amorphous Al2O3 between TiN(001) electrodes, model's 39 Ti atoms bonded to six N in the electrode in a stack
functional: PBEsol on r²SCAN geometries
remark: atoms' shifts narrowly missed their lab check; one small model of the interface; the stack has a lower, rebuilt form
mean Ti 2p XPS binding-energy shift (initial-state approximation, referenced to the mean line position inside the electrode): -0.09 eV
lowest initial-state Ti 2p chemical shift referenced to the mean peak position inside the electrode: -0.24 eV
maximum initial-state contribution to the Ti 2p binding-energy shift, measured from the mean line inside the electrode: 0.03 eV

orthorhombic Hf0.5Zr0.5O2 between TiN(111) electrodes, model's 3 Ti atoms bonded to three N and three O in the electrode in a stack
functional: PBEsol on r²SCAN geometries
remark: atoms' shifts narrowly missed their lab check; one small model of the interface; the stack's own moments are left out
mean Ti 2p XPS binding-energy shift (initial-state approximation, referenced to the mean line position inside the electrode): 0.02 eV
lowest initial-state Ti 2p chemical shift referenced to the mean peak position inside the electrode: 0.01 eV
maximum initial-state contribution to the Ti 2p binding-energy shift, measured from the mean line inside the electrode: 0.04 eV

monoclinic HfO2(001) between TiN(111) electrodes, model's 2 Ti atoms bonded to three N and one Hf in the electrode in a stack
functional: PBEsol on r²SCAN geometries
remark: atoms' shifts narrowly missed their lab check; one small model of the interface
mean Ti 2p XPS binding-energy shift (initial-state approximation, referenced to the mean line position inside the electrode): -1.06 eV
lowest initial-state Ti 2p chemical shift referenced to the mean peak position inside the electrode: -1.12 eV
maximum initial-state contribution to the Ti 2p binding-energy shift, measured from the mean line inside the electrode: -0.99 eV